Q: What does r²SCAN give for PbLuCuS3 [Cmcm]?
A: The electronic contribution to the dielectric constant from r2SCAN is 8.92.

Task: estimate the r²SCAN result for orthorhombic Sc2TaMoC4 [Imma].
Answer: D_calc 7.56 g/cc, formation energy ΔE_cp relative to the most competing phases 19 meV atom⁻¹, atomization energy per atom 7.14 eV atom⁻¹ and total DOS at the Fermi energy 0.33 per eV per atom

Task: estimate the r2SCAN+rVV10 result for rhombohedral Ac2H [R3m].
Answer: formation enthalpy -0.29 eV atom⁻¹

Q: What does r²SCAN give for cubic HfSb [P213]?
A: The ρ_ph(300 K) along the best-conducting direction (r2SCAN) is 21.53 μΩ-cm.

Task: estimate the r²SCAN result for trigonal Ni2CuBe2Si [P-3m1].
Answer: volume 9.8 A^3/atom

Task: estimate the HSE result for FeOCl-type TiNBr.
Answer: theoretical E_g 1.58 eV

Task: estimate the r²SCAN result for rhombohedral SrCO3 [R3m].
Answer: maximum electromechanical coupling coefficient k_t² 15.1 %, d_33,max 13.6 pC/N, e_33,max 0.72 C m⁻², largest g_33 over all crystal orientations 214.0 mV m/N, hydrostatic piezoelectric coefficient d_h 13.2 pC/N and maximum shear piezoelectric coefficient 10.4 pC/N

Task: estimate the r2SCAN+rVV10 result for CsInSe2 [I-4m2].
Answer: volume 32.4 A^3/atom

Task: estimate the HSE result for monoclinic Li6Zr4S11 [C2/m].
Answer: theoretical E_g 1.88 eV

Task: estimate the r²SCAN result for monoclinic MgIn2Sn2 [C2/m].
Answer: net spin moment 0.00 μ_B/atom

Q: What does r²SCAN give for BaIr2P2 [I4/mmm]?
A: The net spin moment is 0.00 μ_B/atom.

Q: What does r²SCAN give for cubic Na2AuTl [Fm-3m]?
A: The formation enthalpy is -0.17 eV atom⁻¹.

Q: What does r²SCAN give for orthorhombic Na2NiAs2 [Cmcm]?
A: The net spin moment is 0.00 μ_B/atom.

Q: What does HSE give for rhombohedral LiAgSn2Te3 [R3m]?
A: The theoretical smallest direct band-gap energy E_g,dir is 0.84 eV.

Task: estimate the GGA-PBEsol result for cubic WTcRuGa [F-43m].
Answer: ρ(300 K) for 8 nm × 8 nm wire 50.6 μΩ-cm

Q: What does Boltzmann equation in PET-MAD (on a structure that the potential relaxed and DFT didn't) give for GaAlBiSb [R3m] (temperature: 300, grain: 50)?
A: The directionally averaged lattice contribution to the thermal conductivity at 300 K (MLFF + BTE) is 19.80 W/m·K, the highest principal lattice thermal conductivity at 300 K from the Peierls–Boltzmann equation with a machine-learned force field is 21.20 W/m·K, the Boltzmann-transport lattice thermal conductivity κ_l along the poorest-conducting direction at 300 K from a machine-learned force field is 17.1 W/m·K, the highest-to-lowest directional ratio of lattice thermal conductivity κ_l at 300 K obtained by solving the BTE with a machine learning potential (MLP) is 1.24, the mean lattice contribution to the thermal conductivity at 300 K with all elements monoisotopic (Boltzmann equation, machine-learnt potential) is 20.00 W/m·K and the average phonon linewidth-to-frequency ratio at 300 K from the Boltzmann transport equation with a machine-learned interatomic potential is 0.4 %.

In the lab, NaMnAs (P4/nmm) shows a density of 4.09 g/cm³ (Cu2Sb type, measured density).
Task: estimate the r²SCAN result for NaMnAs [P4/nmm].
Answer: D_calc 4.13 g/cc, formation energy ΔE_cp relative to the most competing phases -173 meV atom⁻¹ and atomization energy per atom 3.07 eV atom⁻¹

Task: estimate the r2SCAN+rVV10 result for orthorhombic Rb2PdAs2 [Cmcm].
Answer: formation enthalpy -0.61 eV atom⁻¹

Task: estimate the r²SCAN result for ReBO4 [I41/amd].
Answer: volume 8.8 A^3/atom

Q: What does r²SCAN give for LiPbCl3 [R3c]?
A: The net spin moment is 0.00 μ_B/atom.

Q: What does rev-vdW-DF2 give for SnICl [Pnma]?
A: The formation enthalpy is -0.84 eV atom⁻¹.

Q: What does r²SCAN give for Sc2V3Si4 [P41212]?
A: The formation enthalpy is -0.78 eV atom⁻¹.

Q: What does GGA-PBEsol give for CdSn3P8 [R-3]?
A: The formation enthalpy is 0.00 eV atom⁻¹.

Task: estimate the r²SCAN result for cubic antiperovskite Mg3AsN.
Answer: D_calc 3.62 g/cc, formation energy ΔE_cp relative to the most competing phases -35 meV atom⁻¹ and atomization energy per atom 3.45 eV atom⁻¹

Q: What does r²SCAN give for Heusler ScCu2Ga?
A: The room-temperature resistivity is 17.5 μΩ-cm.

Q: What does r2SCAN+rVV10 give for cubic antiperovskite Sr3BiN?
A: The D_calc is 5.74 g/cc and the atomization energy per atom is 3.75 eV atom⁻¹.

Task: estimate the r2SCAN, quasi-harmonic to first order result for åkermanite-type Sr2FeSi2O7.
Answer: average linear CTE at 300 K (r2SCAN) 8.5 ppm/K, mean linear CTE (300–1000 K, r2SCAN) 9.7 ppm/K, Grüneisen γ (300 K, r²SCAN) 1.10 and r2SCAN thermal pressure coefficient at 300 K 2.31 MPa/K

Q: What does HSE give for cubic NaTl2BiF6 [Fm-3m]?
A: The formation enthalpy is -2.24 eV atom⁻¹.

Task: estimate the HSE result for rhombohedral CsAl(CO3)2 [R-3].
Answer: theoretical smallest direct band-gap energy E_g,dir 6.58 eV and D_calc 3.52 g/cc

Q: What does an optimally tuned hybrid (PBE-based) give for monoclinic HfNF [P21/c]?
A: The optimally tuned short-range exact-exchange fraction is 20.1 % and the mean-square spread of the Wannier orbital chosen for optimal tuning is 1.77 Å².

Q: What does r2SCAN, from the Fermi surface give for orthorhombic NbW [Cmme]?
A: The average plasma frequency ω_p is 7.10 eV.

Task: estimate the r2SCAN+rVV10 result for tetragonal Zn2PI [I-42d].
Answer: maximum electromechanical coupling coefficient k_t² 1.2 %, d_33,max 6.0 pC/N, e_33,max 0.33 C m⁻², maximum effective transverse piezoelectric coefficient e31,f 0.29 C m⁻², largest g_33 over all crystal orientations 56.3 mV m/N and largest ratio of the squared effective piezoelectric coefficient e31,f to the absolute permittivity 1.0 GPa